C [No. 227], substitutional Mg paired with substitutional Si (MgC–SiC), charge +1, spin 1/2, about Cs symmetry, nucleus: C with 4 C at 1.48 to 1.57 Å, 1.48 Å from the atom with the most spin, mean of 2 alike by HSE06 (remark: probably depends on the cell's size) → A_iso(¹³C) -9.68 MHz, anisotropic ¹³C HFC A_aniso (A∥ = A_iso + 2A_aniso) 2.91 MHz, net spin within the atom's Voronoi cell 0.012 electrons, atomic s spin population ρs (PAW sphere) -0.001 electrons, p-projected spin magnetization within the atom's PAW sphere 0.006 electrons
4H-SiC [No. 186], As incorporated on the Si sublattice paired with Cl incorporated on the C sublattice (AsSi–ClC), 4H polytype, charge +1, spin 1/2, on the hexagonal site of C and the hexagonal site of Si, about Cs symmetry, nucleus: C with 4 Si at 1.83 to 1.90 Å, 1.83 Å from the atom with the most spin by HSE06 → A_iso(¹³C) 28.1 MHz, anisotropic ¹³C HFC A_aniso (A∥ = A_iso + 2A_aniso) 1.39 MHz, net spin within the atom's Voronoi cell 0.028 electrons, atomic s spin population ρs (PAW sphere) 0.004 electrons, p-projected spin magnetization within the atom's PAW sphere 0.001 electrons